compound, space group, system, functional, remark, result
Sn2Te3, R-3m, "neutral H interstitial, 35-atom cell, Sn-rich", rVV10, -, formation energy 0.57 eV
CuCs5Sb2, R-3m, "(11-20) slab, slab thickness = 15.9 Å", r²SCAN, -, ionization energy 2.06 eV
Au3CuGa2, Pmmn, -, r²SCAN, -, density of states within about 0.4 eV of the Fermi level 0.308 states/eV per atom
GaInCa2N2, P4mm, -, HSE12s, -, density of states within about 0.4 eV of the Fermi level 0.086 states/eV per atom
Zn2MgP2, -, "(11-20)-cut slab, about 8 Å thick, orientation given in the ordered crystal's axes, with copper in place of the outermost zinc", r²SCAN, -, work function 4.99 eV
ZnCd2S3, P63mc, "Al substitutional on Zn (AlZn), 1 out of 6", r²SCAN, -, lattice constant a 4.043 Å; lattice constant c 20.09 Å; mean distance from the doped site to its 4 nearest neighbours 2.321 Å; change in volume per atom 1.161 %
Sn4Au2PdCo, C2/m, "(010) slab, slab thickness = 10.3 Å", WC, -, density of states within about 0.2 eV of the Fermi level 0.672 states/eV per atom
Ga2Al2Se4TeS, P1, -, M06-2X, -, theoretical band gap 5.19 eV
Sc6As3PS2, P-1, "N substitutional on S (NS), 1 out of 6", PBEsol, -, density of states within about 0.4 eV of the Fermi level 0.278 states/eV per atom
Pt4La3Ge2, C2/m, "neutral missing La atom (VLa) (site 1 of 2), 27-atom supercell, elemental reference states", PET-OMAD-S (machine-learned potential), -, formation energy 4.52 eV
Sn3AuSb, P21/c, "(010) slab, slab thickness = 4.5 Å", PET-OMat-S (machine-learned potential), -, surface energy 0.27 J/m2
Ga3V, I4/mmm, "(100) slab, slab thickness = 5.5 Å", LDA, doubtful: the cell may not be fully relaxed, density of states within about 0.2 eV of the Fermi level 0.817 states/eV per atom; spin polarisation near the Fermi level -8.20 %; largest spin moment on one atom 1.112 μB